K3TaSe2S2 (space group #42) by an optimally tuned hybrid (PBE-based) => tuned share of exact exchange at short range 35.3 %, spread of the Wannier function that it's tuned on 2.49 Å²
AgNO3 (space group R3c) by an optimally tuned hybrid (PBE-based) => tuned share of exact exchange at short range 44.8 %, spread of the Wannier function that it's tuned on 0.82 Å²
cesium lead triiodide (space group #63) by an optimally tuned hybrid (PBE-based) => tuned share of exact exchange at short range 43.2 %, spread of the Wannier function that it's tuned on 2.58 Å²
elpasolite Cs2LiLaCl6 (space group Fm-3m) by an optimally tuned hybrid (PBE-based) => tuned share of exact exchange at short range 46.2 %, spread of the Wannier function that it's tuned on 1.69 Å²